DFT results

We ran r²SCAN+SOC on Ti3AgAl4 (P2/m) and found that its D(E) averaged from about 0.4 eV below to about 0.4 eV above EF is 0.670 states/eV per atom.

We ran MN12-SX on Pt at the Rh position (Pt_Rh) (next to 1 P) in Rh2Ni2AsP (P4mm) (1 in every 8 substituted) and found that its D(E) averaged from about 0.4 eV below to about 0.4 eV above EF is 0.172 states/eV per atom.

We ran MGGAC on a neutral Te vacancy (site 3 of 3) in ZrMoSeTe3 (P3m1) (24-atom cell) (remark: doubtful: the average over energy may be far from the value at the Fermi level itself, and can even change the other way) and found that its D(E) averaged from about 0.4 eV below to about 0.4 eV above EF is 0.230 states/eV per atom.

We ran hybrid DFT (HSE06) on Er at the Y position (Er_Y) in Y2BiO2 (I4/mmm) (1 in every 10 substituted) and found that its D(E) averaged from about 0.4 eV below to about 0.4 eV above EF is 0.106 states/eV per atom, its DOS spin polarization near EF is -0.05 %, its net spin magnetic moment per cell is 3.002 Bohr magnetons and its maximum local spin moment is 2.970 Bohr magnetons.

We ran MS1 on Zr6O3N (R3) and found that its D(E) averaged from about 0.4 eV below to about 0.4 eV above EF is 0.385 states/eV per atom.

We ran DFT-PBEsol on a neutral vacancy on the Pt sublattice (V_Pt) (site 3 of 3) in Ti2RuPt5 (Pbam) (32-atom simulation cell) and found that its D(E) averaged from about 0.4 eV below to about 0.4 eV above EF is 0.544 states/eV per atom.

We ran DFT (r2SCAN) on Ba2BiSb3 (C2/m) and found that its D(E) averaged from about 0.4 eV below to about 0.4 eV above EF is 0.414 states/eV per atom, its GH is 4.73 GPa, its Young's modulus (Voigt–Reuss–Hill average) is 13.61 GPa, its polycrystalline Poisson's ratio ν (Hill average) is 0.437, its longitudinal sound velocity vl (polycrystalline) is 2.485 km/s and its polycrystalline shear wave velocity is 0.829 km/s.

We ran HISS on Sr at the La position (Sr_La) (next to 4 Al and 7 Ga) in La3Ga3Al (P-1) (1 in every 12 substituted) and found that its D(E) averaged from about 0.4 eV below to about 0.4 eV above EF is 0.448 states/eV per atom.

When Co4BC (Fdd2) is calculated with HISS, the D(E) averaged from about 0.4 eV below to about 0.4 eV above EF is 0.341 states/eV per atom.

We ran hybrid DFT (HSE06) on Al at the Ge position (Al_Ge) (next to 4 Sn) in SnGe2 (I-4m2) (1 in every 20 substituted) and found that its D(E) averaged from about 0.4 eV below to about 0.4 eV above EF is 0.139 states/eV per atom.

We ran vdW-DF3-opt2 on P at the Ge position (P_Ge) (next to 4 Si) in Sn2Si5C4Ge3 (Cm) (x_P = 11.1%) and found that its D(E) averaged from about 0.4 eV below to about 0.4 eV above EF is 0.196 states/eV per atom.

We ran HSE12 on Sc at the Pd position (Sc_Pd) (4-fold site) in dipalladium silicide (P31m) (1 in every 18 substituted) and found that its D(E) averaged from about 0.4 eV below to about 0.4 eV above EF is 0.156 states/eV per atom.

When a neutral vacancy on the Ru sublattice (V_Ru) (14-fold site) in Ta4WRu3 (I4/mmm) (32-atom simulation cell) is calculated with r²SCAN-L, the D(E) averaged from about 0.4 eV below to about 0.4 eV above EF is 0.751 states/eV per atom.

We ran hybrid DFT (HSE06) on Y2Rh3Au (R-3m) and found that its D(E) averaged from about 0.4 eV below to about 0.4 eV above EF is 0.607 states/eV per atom.

When Ga at the Sn position (Ga_Sn) (site 3 of 3) in ScFe6Sn6 (P6/mmm) (1 in every 18 substituted) is calculated with DFT (r2SCAN), the D(E) averaged from about 0.4 eV below to about 0.4 eV above EF is 0.473 states/eV per atom, the DOS spin polarization near EF is -18.02 %, the net spin magnetic moment per cell is 42.92 Bohr magnetons and the maximum local spin moment is 2.690 Bohr magnetons.

We ran DFT (LDA) on Os at the Fe position (Os_Fe) in ScFeSi (P4/nmm) (1 in every 8 substituted) and found that its D(E) averaged from about 0.4 eV below to about 0.4 eV above EF is 0.790 states/eV per atom.

When ScTaAl4 (F-43m) is calculated with hybrid DFT (HSE06), the D(E) averaged from about 0.4 eV below to about 0.4 eV above EF is 0.184 states/eV per atom.

When ZnVAlO4 (Imma) is calculated with DFT-PBEsol, the D(E) averaged from about 0.4 eV below to about 0.4 eV above EF is 0.344 states/eV per atom, the DOS spin polarization near EF is 98.14 % and the maximum local spin moment is 1.570 Bohr magnetons.

We ran DFT-PBEsol on a neutral vacancy on the C sublattice (V_C) (site 5 of 7) in Hf3TaNb3C7 (Cm) (42-atom simulation cell) and found that its D(E) averaged from about 0.4 eV below to about 0.4 eV above EF is 0.275 states/eV per atom.

We ran BEEF-vdW on a neutral C interstitial defect (C_i) in CuMn2Ge2 (Pmma) (30-atom simulation cell) and found that its D(E) averaged from about 0.4 eV below to about 0.4 eV above EF is 0.585 states/eV per atom, its DOS spin polarization near EF is -0.35 %, its net spin magnetic moment per cell is 23.66 Bohr magnetons and its maximum local spin moment is 2.548 Bohr magnetons.

We ran optB88-vdW on YScInAl (P4mm) and found that its D(E) averaged from about 0.4 eV below to about 0.4 eV above EF is 0.647 states/eV per atom.

We ran hybrid DFT (HSE06) on a neutral Cu vacancy (site 3 of 4) in Cu9Zn2Ge (P4/mmm) (48-atom cell) and found that its D(E) averaged from about 0.4 eV below to about 0.4 eV above EF is 0.224 states/eV per atom.

We ran HSE12 on Nb5Ge3 (Fmmm) and found that its D(E) averaged from about 0.4 eV below to about 0.4 eV above EF is 0.310 states/eV per atom.

We ran hybrid DFT (HSE06) on CoPdZrSi2 (F222) and found that its D(E) averaged from about 0.4 eV below to about 0.4 eV above EF is 0.417 states/eV per atom, its GH is 99.91 GPa, its Young's modulus (Voigt–Reuss–Hill average) is 255.0 GPa, its energy of mixing ΔE_mix (reference states: Co2ZrSi2 and Pd2ZrSi2, both in space group I4/mmm) is 91.65 meV per atom, its polycrystalline Poisson's ratio ν (Hill average) is 0.276 and its longitudinal sound velocity vl (polycrystalline) is 6.677 km/s.